First-principles data

PW91 gives orthorhombic KScTi2O6 [Amm2] (same cell size and shape as KScZr2O6) a m_e* of 2.61 m₀.
DFT (LDA) gives rhombohedral Na2TaNbO6 [R3] a m_e* of 0.69 m₀.
DFT-PBE gives Al2AsSb [P-4m2] a m_e* of 0.11 m₀.
PBE+D3(BJ) gives W3MoS8 [Imm2] (remark: doubtful) a m_e* of 0.54 m₀.
DFT (LDA) predicts that orthorhombic TiGe3O8 [Immm] (same cell size and shape as TiSi3O8) has a m_e* of 1.26 m₀.
DFT-PBEsol gives triclinic Li4TeO5 [P-1] a m_e* of 0.65 m₀.
DFT-PBE predicts that monoclinic In2GaAlSe6 [Cm] has a m_e* of 0.29 m₀.
GLLB-SC predicts that InGa3O6 [Cm] (-3% uniaxial strain along [100], other dimensions held) has a m_e* of 0.27 m₀.
PBE+D3(BJ) gives trigonal InGaSSe [P3m1] (+3% isotropic strain within the (0001) plane) (remark: doubtful: the gap is so narrow that the bands may be inverted) a m_e* of 0.07 m₀.
DFT-PBEsol gives cubic AlIn3P4 [P-43m] a m_e* of 0.09 m₀.
GFN1-xTB (tight binding) predicts that beta-Si3N4 (uniaxial [1-100] strain of +2.4%) has a m_e* of 1.26 m₀. In experiments on Si3N4 (amorphous), the electron mass is 0.5 m_e (film, approximate value).
DFT-PBE predicts that monoclinic SnSi2O6 [C2] (-1.6% isotropic strain within the (001) plane) has a m_e* of 0.56 m₀.
DFT-PBEsol gives AlN (shear strain of +2.4% between the [0001] and [11-20] directions) a m_e* of 0.35 m₀.
DFT-PBEsol predicts that HfTi3O8 [P2/m] (-0.5% biaxial strain in the (001) plane) (remark: doubtful) has a m_e* of 0.86 m₀.
DFT-PBE predicts that monoclinic RbGeI3 [P21/m] has a m_e* of 0.60 m₀.
DFT-PBE predicts that trigonal ScInN2 [P-3m1] has a m_e* of 0.40 m₀.
GLLB-SC gives orthorhombic AsTaO4 [Cmmm] (at 4.5 GPa) a m_e* of 0.44 m₀.
DFT-PBEsol gives orthorhombic Hf3TiO8 [Immm] (+0.75% isotropic strain within the (001) plane) (remark: doubtful) a m_e* of 1.37 m₀.
DFT-PBE gives monoclinic GaSc5N6 [Cm] a m_e* of 0.53 m₀.
PBE+D3(BJ) predicts that ZrPtS4 [P2/m] (-1% uniaxial strain along [010]) has a m_e* of 0.42 m₀.
PBEsol+D3(BJ) predicts that cubic Ca3PI3 [Pm-3m] has a m_e* of 0.37 m₀.
DFT-r2SCAN predicts that Rh2O3(III)-type In2O3 (shear strain of +1.5% between the [100] and [001] directions) has a m_e* of 0.18 m₀. Measurements on unstrained In2O3 (cubic, Ia-3) find an electron mass of 0.3 m_e.
DFT (LDA) gives AlBN2 [Amm2] (at 1 GPa) a m_e* of 0.46 m₀.
RPBE gives trigonal Ga3PAs2 [P3m1] (shear strain of +2.25% between the [0001] and [1-100] directions) a m_e* of 0.05 m₀.